Calculated properties

Compound	Space group	System	Functional	Remark	Result
Zn2SnO4 (P4122) doped with 3.1×10^21 cm^-3 Mo on Sn sites (25% substitution)	-	periodic array of neutral dopants, at the undoped r2SCAN lattice, no spin-orbit coupling	TASK on r2SCAN geometries	not checked against measurements	shift of the valence band edge on doping (aligned at the host's cores) -0.023 eV; spectral weight kept by the valence band edge 95 %; share of the valence band edge on Mo 0.4 %; spin splitting of the valence band edge (minority minus majority) 0.015 eV; shift of the conduction band edge on doping (aligned at the host's cores) 0.320 eV; spectral weight kept by the conduction band edge 90 %
gaseous Zn(iBu)	-	name: isobutylzinc	G0W0@ωB97X-D3(BJ)//ωB97X-D3(BJ)	not checked against measurements	binding energy of occupied level 7 (counted from the highest, with levels of like energy grouped) 13.7 eV; binding energy of occupied level 8 (counted from the highest, with levels of like energy grouped) 14.8 eV; binding energy of occupied level 9 (counted from the highest, with levels of like energy grouped) 14.9 eV; binding energy of occupied level 10 (counted from the highest, with levels of like energy grouped) 15.7 eV; binding energy of occupied level 11 (counted from the highest, with levels of like energy grouped) 16.4 eV; binding energy of occupied level 12 (counted from the highest, with levels of like energy grouped) 16.5 eV
zinc-blende ZnSe	F-43m	Se on Zn's site, charge +2, atom: Zn with 4 Se at 2.43 to 2.55 Å, 4.1 Å from the defect	r2SCAN ΔSCF	such values missed their lab check, which had only other elements	core-level Zn 2p binding-energy shift (relative to the perfect crystal) 0.71 eV; initial-state part of the Zn 2p shift (relative to the perfect crystal) 0.77 eV; final-state (screening) part of the Zn 2p shift (relative to the perfect crystal) -0.06 eV
reaction O2* → 2 O* on Si-terminated ZrSi2(021) (axes c < a < b)	-	-	harmonic transition-state theory on r2SCAN+rVV10//rev-vdW-DF2	the same calculation in rev-vdW-DF2 missed its lab check on barriers; it probably has a faster way to split; the saddle is mainly another motion than the bond's breaking	log10 of the forward rate constant in s⁻¹ (200 °C) 11.6; log10 of the forward rate constant in s⁻¹ (300 °C) 11.8; log10 of the forward rate constant in s⁻¹ (400 °C) 11.9; log10 of the backward rate constant in s⁻¹ (300 °C, per site at unit coverages) -32.2; log10 of the reaction probability per collision from the gas (300 °C) 0.0
H_i near the SiO2/Al0.25Ga0.75N interface, both polar faces of Al0.25Ga0.75N	-	2.4 Å into the amorphous SiO2 from interface 1, the metal face, (0001), of Al0.25Ga0.75N against SiO2, bonded to 1 O at charge +1, bonded to 1 Al + 1 Si at charge -1	hybrid DFT (HSE06)	one site in one model; its depth differs with its charge; this method missed its lab check	transition level above valence band of Al0.25Ga0.75N (+1/-1) 2.82 eV; transition level below conduction band of Al0.25Ga0.75N (+1/-1) 0.90 eV; transition level above valence band of amorphous SiO2 (+1/-1) 3.83 eV; transition level below conduction band of amorphous SiO2 (+1/-1) 3.65 eV
monoclinic hafnium(IV) oxide	-	Al substitutional on Hf next to a W substitutional on Hf, charge 0, spin 1/2, about C1 symmetry, nucleus: O with 1 W at 1.96 Å and 2 Hf at 2.13 to 2.17 Å, 1.96 Å from the atom with the most spin	r2SCAN on HSE06 geometries	in a test radical the isotropic part was over 25% off the all-electron value	isotropic ¹⁷O hyperfine coupling a -3.21 MHz; axial ¹⁷O hyperfine coupling b (A∥ = a + 2b) -7.11 MHz
β-Si3N4(0001) (θ_F = 6.0 nm⁻², θ_NH = 6.0 nm⁻²)	-	reaction Si* + F* + Htfac(g) → Si(tfac)* + HF(g) (tfac = trifluoroacetylacetonate) at a top Si atom (originally bonded to 3 N and 1 F), 1.50 nm² cell	HSE06-D3(BJ)//r2SCAN+rVV10	not checked against measurements	reaction energy of the ligand's uptake 0.49 eV
bilayer of WSiGeN4 (N-Ge-N-W-N-Si-N from the bottom) on MoSi2N4 sliding from AbBcBbA BaAcAaB to AbBcBbA CbBaBbC stacking	-	sites lettered from the bottom, anions in capitals, strained to a common lattice	r2SCAN+rVV10	not checked against measurements	lattice constant 2.917 Å; biaxial strain of the MoSi2N4 layer 0.9 %; biaxial strain of the WSiGeN4 (N-Ge-N-W-N-Si-N from the bottom) layer -0.94 %; magnitude of the electrostatic potential step across a lone WSiGeN4 layer on this lattice 0.557 V; change in the electrostatic potential step (vacuum above minus below) -82.1 mV; switchable 2D polarization (half the magnitude of the change in the vertical dipole per area) 0.364 pC/m
amorphous indium zinc oxide with an atomic In:Zn ratio of 5:1	-	O atom (bonded to 3 In and 2 Zn at 2.09 to 2.61 Å), defect-free, quenched sample 3	HSE06 on r2SCAN geometries	such values missed their lab check; a learned potential made the glass	quadrupole coupling C_Q of ¹⁷O 2.18 MHz
Hf(NEtMe)4 adsorbed on bare GaN(10-10)	-	coverage 0.55 per nm², intact	RPBE-D3//r2SCAN+rVV10	not checked against measurements; partly dissociated, with a bond stretched by over 18%	adsorption energy (negative if bound) -3.97 eV
(10-10) LaCl3 surface	-	ligand transfer Cl* + Hhfac → hfac* + HCl, which hands hfac to a top La atom (originally bonded to 8 Cl), 1.96 nm² cell	RPBE//r2SCAN+rVV10	not checked against measurements	adsorption energy before reaction (negative if bound) 0.26 eV; reaction energy (from the separated reactants to the separated products) 0.35 eV; reaction energy (from the separated reactants to the adsorbed products, before desorption) 0.42 eV; desorption energy of the gaseous product -0.07 eV
aqueous equilibrium [Y(C3H2O4)(H2O)5]⁺ + C3H2O4²⁻ ⇌ [Y(C3H2O4)2(H2O)5]⁻	-	ligand, in any protonation state: malonate	ωB97M-V/SMD//B3LYP-D4 with no outer waters	this method missed its lab check; the method's mean absolute error on like measurements is 9.3 log units	log10 of the binding constant at 25 °C 9.1; standard Gibbs energy of reaction at 25 °C -52.1 kJ/mol
aluminium nitride	-	Mg substitutional on Al next to a Sc substitutional on Al, charge 0, spin 1/2, about Cs symmetry, nucleus: Al with 4 N at 1.87 to 1.91 Å, 1.91 Å from the atom with the most spin, mean of 2 alike	DD-PBE0 on HSE06 geometries	-	quadrupole coupling eQVzz/h of ²⁷Al 5.64 MHz; net spin on the atom (in its Voronoi cell) -0.003 electrons
H-terminated Si0.5Ge0.5(100)-(2×1) with one H per dimer atom	-	etch step (*Ge)(*Si)(*SiH)GeF + HF(g) → (*Ge)(*SiH)GeF2 + *SiH (HF breaking the Ge-Si back bond), at the Ge that starts bonded to F at 1.77, Si at 2.40, Si at 2.46 and Ge at 2.44 Å, whose 2.40 Å bond breaks, 1.22 nm² cell	RPBE//r2SCAN+rVV10	r2SCAN+rVV10 missed its lab check on barriers; one random arrangement of the alloy	activation barrier (from the adsorbed state) 1.79 eV; transition-state energy (relative to the separated reactants) 1.61 eV; reverse barrier 1.34 eV
AuSn	P6_3/mmc, no. 194	NiAs-type structure, in tension along [0001], other stresses relaxed	DFT (r2SCAN)	-	distance between the Au-Au neighbours that the load stretches most (at 0% tensile strain) 2.803 Å; distance between the Au-Au neighbours that the load stretches most (at 1% tensile strain) 2.831 Å; distance between the Au-Au neighbours that the load stretches most (at 2.5% tensile strain) 2.873 Å; distance between the Au-Au neighbours that the load stretches most (at 5% tensile strain) 2.943 Å; distance between the Au-Au neighbours that the load stretches most (at 6.2% tensile strain) 2.978 Å; distance between the Au-Au neighbours that the load stretches most (at 6.6% tensile strain) 2.990 Å
isolated slab of 6 cation layers cleaved from bulk Fm-3m fluorite CeO2 parallel to (111)	-	1×2 cell, bare, doped with 2 La for Ce and 1 O vacancy per 102 Å² cell, dopants in the second cation layer	r2SCAN on r2SCAN+rVV10 geometries	the same calculation in r2SCAN+rVV10 missed its lab check	segregation energy from the film's middle (negative if favorable) -0.179 eV per La
tBuOH adsorbed on bare monoclinic ZrO2(-111)	-	coverage 0.75 per nm², reacted: split into C4H9O (on Zr) and H (on O), 1 O-H bond opened	ωB97M-V//r2SCAN+rVV10	other products may be lower	reactive adsorption energy from the gas (negative if exothermic) -1.67 eV
an extra Hf atom in amorphous Ru80P20	-	relaxed from the largest voids, mean over sites	DFT (r2SCAN)	a learned potential made the glass	Bader charge of Hf (at rest) 1.72 e; Bader volume of Hf (at rest) 11.9 Å³; magnetic moment of Hf (at rest) 0 μB; distance from Hf to its nearest atom (at rest) 2.65 Å
amorphous In-Ga-Zn oxide (In:Ga:Zn = 1:3:6)	-	Zn atom (with a share of the trapped electrons; neighbours O at 2.02, 2.02 and 2.08 Å; nearest metal Ga at 2.46 Å; 1.74 Å from the defect) at an O vacancy (charge 0; the missing O was bonded to 1 Ga and 3 Zn; nearest metals Ga at 1.4 Å, Zn at 1.7 Å, Zn at 1.8 Å, Zn at 2.5 Å and Zn at 3.5 Å)	r2SCAN ΔSCF	not checked against measurements; a learned potential made the glass	core-level Zn 2p binding-energy shift (relative to its element's mean in the defect-free film) 0.12 eV
amorphous gallium zinc oxide with an atomic Ga:Zn ratio of 1:1	-	Ga atom (bonded to 4 O; 3.54 Å from the defect) at an O vacancy holding one H (charge -1; as H on metal; the missing O was bonded to 2 Ga and 1 Zn; nearest metals Ga at 1.9 Å, Zn at 2.1 Å, Ga at 2.6 Å, Zn at 3.0 Å and Zn at 3.1 Å)	HSE06 on r2SCAN geometries	such values missed their lab check; a learned potential made the glass; metals trap two of the electrons; the sign means little, as η is near 1	quadrupole coupling C_Q of ⁷¹Ga -13.0 MHz
amorphous InGaZn4O7 capped with amorphous Al2O3	-	Zn atom (bonded to 4 O at 1.88 to 2.13 Å; 3.4 Å from the defect's centre; 4.0 Å into the amorphous InGaZn4O7 from the interface) at N on O's site with added H (charge +5; spin moment 1 μB; 6.7 Å into the amorphous InGaZn4O7 from the interface) in a stack	r2SCAN ΔSCF on HSE06 geometries	atoms' shifts narrowly missed their lab check; one small model of the interface; the mean of any spin-split line; includes a wider rearrangement of the stack; an unsure alignment; atoms move off their sites	core-level Zn 2p binding-energy shift (relative to the mean line inside the amorphous InGaZn4O7 without the defect) 1.35 eV
InAs (F-43m) at a substitutional N doping level of 5.6×10²⁰ cm⁻³ (As-site dopant fraction x = 3.12%)	-	periodic array of neutral dopants, at the undoped r2SCAN+rVV10 lattice, no spin-orbit coupling	DFT (r2SCAN)	not checked against measurements; the doped cell's gap is inverted; the doped cell is a semimetal	shift on doping of the lowest level into which the conduction band edge splits -0.304 eV; spectral weight of the lowest level into which the conduction band edge splits 84 %; shift on doping of the second-lowest level into which the conduction band edge splits 0.886 eV; spectral weight of the second-lowest level into which the conduction band edge splits 11 %
Si(100)-(2×1), with one Cl on each dimer atom	-	one impact of a neutral 50 eV Ar atom, incident at 55° from the normal, on a line that passes 0.91 Å from Cl 1.9 Å above the top and 1.65 Å from Si 1.2 Å below the top, slab at 0 K	PBEsol on r2SCAN geometries	not checked against measurements; a longer run might end differently; one trajectory, not a mean	lasting energy change (of the relaxed slab and whatever left it, at rest, over the untouched slab and the free projectile) 4.31 eV
amorphous InGaZnO4 with 6.9 OH/nm²	-	band of the Ga-O stretch of O bonded to Ga and W (mixed with the W-O stretch of O bonded to Ga and W; one mode per cell) at the reacting site after the step O-H* + O-WF5* → (O)2WF4* + HF (earlier: WF6 binds at O-H and loses F as HF), 1.2 nm² cell	rev-vdW-DF2	not checked against measurements; one small patch, and a learned potential made the glass; the product may have lower forms	infrared intensity (per cell, field normal to the surface) 10 km/mol